sX-LDA predicts that Ni on a lattice site in hexagonal-diamond germanium (substitution level 1/48) has a largest spin moment on one atom of 1.341 μB.
r2SCAN predicts that SrV2O5 in Pmmn has a largest spin moment on one atom of 0.766 μB.
r2SCAN predicts that Ge replacing vanadium in copper(II) orthovanadate (Cu3V2O8) in P-1 (substitution level 1/4) has a largest spin moment on one atom of 0.691 μB.
HSE06 predicts that a neutral missing Mo atom (site 1 of 3) in TiMo3C2N2 in P3m1 (supercell size: 32 atoms) has a largest spin moment on one atom of 0.635 μB.
HSE06 gives Ga replacing Cr in L12 CrPt3 in Pm-3m (substitution level 1/8) a largest spin moment on one atom of 3.439 μB.
PBEsol predicts that vanadium replacing Cu in delafossite LaCuO2 (substitution level 1/8) (remark: doubtful: differences from other cells or methods may come from unequal k-meshes, smearings or other settings) has a largest spin moment on one atom of 1.369 μB.
LDA gives a (100)-oriented surface of sodium trifluorocuprate (NaCuF3) in Pnma (slab thickness = 5.6 Å) a largest spin moment on one atom of 0.000 μB.
PBEsol predicts that Mo substituting for La in LaTaO4 in Cmc21 (1 in 4) (remark: doubtful: differences from other cells or methods may come from unequal k-meshes, smearings or other settings) has a largest spin moment on one atom of 1.691 μB.
HSEsol predicts that a neutral Ni-on-Fe antisite in Sr2FeNiO6 in Fm-3m (40-atom cell) has a largest spin moment on one atom of 3.297 μB.
PBEsol predicts that F replacing O (site 4 of 12) in BaPdI4O12 in P1 (8.33% F doping) (remark: doubtful: the result may have an error that comes from the set-up or the analysis) has a largest spin moment on one atom of 0.149 μB.
r2SCAN predicts that Ir replacing Ta (site 1 of 2) in triclinic bismuth orthotantalate (substitution level 1/4) (remark: doubtful) has a largest spin moment on one atom of 0.815 μB.
LDA gives beta-Mn3Al9Si (remark: doubtful: the moment doesn't fit the electron count, so bands are partly filled on this k-mesh) a largest spin moment on one atom of 0.884 μB.